Computed values

formula & symmetry & system & functional & remark & highest zone-center phonon [cm-1] \\
\hline
BaZnIn & No. 12 & - & PET-OMat-S (machine-learned potential) & doubtful: it relaxed to a cell whose proportions differ from the given one's by over 8%; without LO-TO splitting & 135 \\
CoPt & R-3m & on the lattice of RhPt & DFT (PBEsol) & without LO-TO splitting & 231 \\